First-principles data

PBE0-D3(BJ)//ωB97X-D3(BJ) gives the gas-phase EI fragmentation BClBr + e⁻ → [BBr]⁺ + Cl + 2e⁻ (remark: not checked against measurements) a thermochemical onset at 0 K of 13.31 eV.